With r2SCAN+rVV10, we obtain for a substrate-free HfO₂ film with a thickness of 8 cation layers, cut parallel to the (011) plane of the polar Pca21 crystal (polar axis c, in-plane lattice relaxed, with areas as cut, with 1 × (OH⁻ added on the positive face and H⁺ added on the negative face) per 37 Å² cell) (remark: not checked against measurements) a mean bond length in cation plane 1 from the P+ surface of 2.069 angstrom, a mean bond length in cation plane 2 from the P+ surface of 2.122 angstrom, a mean bond length in cation plane 3 from the P+ surface of 2.132 angstrom, a mean bond length in cation plane 4 from the P+ surface of 2.126 angstrom, a mean bond length in cation plane 5 from the P+ surface of 2.125 angstrom and a mean bond length in cation plane 6 from the P+ surface of 2.125 angstrom.

With r2SCAN+rVV10, we obtain for a free-standing (112) slab of tetragonal (P42/nmc) Hf₀.₅Zr₀.₅O₂ with 3 cation layers (indices based on a 3.6 × 3.6 × 5.2 Å unit cell, Hf and Zr ordered on alternate planes, no adsorbates, symmetry fixed) (remark: not checked against measurements; keeps its phase only while its symmetry is held) an avg. bond length (cation layer no. 1 from the surface, top/bottom avg.) of 2.051 angstrom and an avg. bond length (cation layer no. 2 from the surface, top/bottom avg.) of 2.041 angstrom.

With r2SCAN+rVV10, we obtain for a free-standing (001) film of 6 cation layers cut from anatase (I41/amd) TiO2 (in-plane lattice relaxed, with areas as cut, bare) (remark: not checked against measurements) an avg. bond length (cation layer no. 1 from the surface, top/bottom avg.) of 1.903 angstrom, an avg. bond length (cation layer no. 2 from the surface, top/bottom avg.) of 1.923 angstrom and an avg. bond length (cation layer no. 3 from the surface, top/bottom avg.) of 1.923 angstrom.

Calculations on a free-standing (211) film of 5 cation layers cut from antipolar orthorhombic (Pbca) ZrO2 (indexed on a 10.1 × 5.3 × 5.1 Å cell, bare) with r2SCAN+rVV10 (remark: not checked against measurements) yield an avg. bond length (cation layer no. 1 from the surface, top/bottom avg.) of 2.126 angstrom, an avg. bond length (cation layer no. 2 from the surface, top/bottom avg.) of 2.149 angstrom and an avg. bond length (cation layer no. 3 from the surface, top/bottom avg.) of 2.150 angstrom.